r²SCAN+rVV10 run on 180° DW on (010) in o-ZrO₂ (Pca21), with the tetragonal pattern kept and the polar layers in register, strained across the polar axis by 0% along a and -1.5% along b (remark: not checked against measurements) finished: wall energy = 354.7 mJ/m², barrier for the whole wall to move one step (with oxygen staying in its cation tetrahedron) = 26.7 mJ/m², field that removes the barrier for the whole wall to move at 0 K (with oxygen staying in its cation tetrahedron) = 1.9 MV/cm, change in polarization across the wall (with oxygen staying in its cation tetrahedron) = 113.4 μC/cm², expansion across the wall = 12 pm